Computed values

With r²SCAN, we obtain for the (110) facet of Mo3 Ta2 [No. 123] (9.0 Å film) a computed E_gap of 0.0 eV.

With r2SCAN+SOC, we obtain for Pd substituting for Ge in Y5Ge3 [P63/mcm] (1 in 12) a DOS within ~0.4 eV of EF of 0.608 states/eV per atom.

Calculations on Mn3CrFe3Co4Si5 [R3m] with r²SCAN (remark: doubtful) yield an E_form of -0.3 eV/atom.

With PBEsol, we obtain for Cu1 Sc4 Zr1 [No. 123] a DOS within ~0.4 eV of EF of 1.335 states/eV per atom.

With AM05, we obtain for a neutral Pd vacancy (11-fold site) in Pd6Sb2P [P31m] (27-atom cell) a DOS within ~0.4 eV of EF of 0.497 states/eV per atom.

With r²SCAN, we obtain for S on the Sb site (next to 1 In and 5 Sn) in In1 Sb3 Sn2 [No. 139] (1 in 15) (remark: doubtful) a DOS within ~0.4 eV of EF of 0.434 states/eV per atom.

Calculations on NaLiMgTe2 [Cm] with r²SCAN yield a V/N of 28 A^3/atom.

Calculations on the (001) facet of As2 Cu1 Mg2 O8 [No. 2] (12.4 Å film) with HSE06 yield a CBM depth below vacuum of 4.7 eV.

Calculations on Ge6 Ta5 V5 [No. 38] with r²SCAN yield a DOS within ~0.4 eV of EF of 0.592 states/eV per atom.

With HSE06, we obtain for Co substituting for Fe (4-fold site) in H3Fe2O3Cl [R-3m] (1 in 8) a computed HOMO-LUMO energy gap ΔEHL of 2.927 eV, a total magnetic moment per cell of 31 Bohr magnetons and a maximum spin magnetic moment on a single atom of 3.630 Bohr magnetons.

With r2SCAN+rVV10, we obtain for a neutral La antisite on the Mg site (next to 4 Ca and 4 La) in Ca3 La1 Mg4 [No. 123] (32-atom cell) a DOS within ~0.4 eV of EF of 0.865 states/eV per atom.

With r2SCAN+D3(BJ), we obtain for a neutral Sr vacancy in Ag3 In6 Sr2 [No. 157] (33-atom cell) a DOS within ~0.4 eV of EF of 0.403 states/eV per atom.